Calculated properties

As1 Cu1 Mn1 (space group P4/nmm), biaxial ε∥ = -1%, (001) plane | PBEsol+SOC (remark: not the ground state) | net spin moment 0.89 Bohr magnetons per atom
Fr1 I2 K1 (space group R-3m), biaxial ε∥ = -3%, (0001) plane | DFT-PBEsol | total (electronic + ionic) dielectric constant 5.6
ZrTa2Nb2 (space group C2/m) | DFT-PBEsol | average volume per atom 18.3 A^3/atom
Mg3 Se1 Te3 Zn1 (space group Pmm2) | AM05 | computed direct band gap 1.581 eV